Computed values

1. Y3ZnIn2 [No. 164], (11-20) face: r²SCAN work function 3.67 eV
2. TaMnPt6 [No. 123]: r²SCAN net magnetic moment 0.62 μB/atom
3. Sr2CdTeO6 [C2/m]: r²SCAN bulk modulus 129 GPa
4. ordered CdW0.5Mo0.5O4 [No. 82]: r²SCAN shear modulus 27 GPa, Young's modulus 75 GPa
5. ZrAuIn [No. 216], temperature: 300: r²SCAN lattice thermal conductivity in its best direction at 300 K by the Boltzmann equation in r2SCAN 12.75 W/(m K), mean lattice thermal conductivity with one isotope of each element at 300 K by the Boltzmann equation in r2SCAN 12.86 W/(m K), share of the heat-carrying phonons' scattering that is by four-phonon collisions at 300 K by the Boltzmann equation in r2SCAN 5.6 %, free path beyond which half of the heat is carried at 300 K by the Boltzmann equation in r2SCAN 73.0 nm, lattice thermal conductivity along a at 300 K by the Boltzmann equation in r2SCAN 12.75 W/(m K), lattice thermal conductivity along b at 300 K by the Boltzmann equation in r2SCAN 12.75 W/(m K)
6. CuV6O15 [No. 1]: r2SCAN+U volume 11.9 Å³/atom
7. FeIr8 [No. 139]: r²SCAN net magnetic moment 0.20 μB/atom
8. AcP [No. 194]: r2SCAN+rVV10 formation energy -1.49 eV/atom
9. MnZnGe [P4/nmm], (001) surface: r²SCAN surface energy 0.96 J/m2
10. Nd3Ni2Sn7 [No. 65]: r²SCAN bulk modulus 78 GPa
11. UZrC2 [No. 166]: r²SCAN largest atomic moment 0.84 μB, magnetisation 0.00 T, size of the spin polarisation at Fermi level 0.00 %, lead of parallel spins over the best other order -21 meV per magnetic atom
12. Li2MnF5 [No. 15]: r2SCAN+U formation energy -3.00 eV/atom
13. NaFeAlH6 [P312]: r²SCAN mean energy to give off all its H2 0.45 eV per molecule, mass that it can give off as H2 5.41 %
14. sarcopside-type Ni3(PO4)2: r2SCAN+U shear modulus 63 GPa, Young's modulus 160 GPa
15. HfAs2 [No. 62]: r²SCAN formation energy -0.85 eV/atom
16. Al2GeSe [No. 122]: AFQMC on cohesion (with the RPA's size correction) cohesive energy by AFQMC 3.901 eV per atom, share of the cohesive energy that comes from correlation 39 %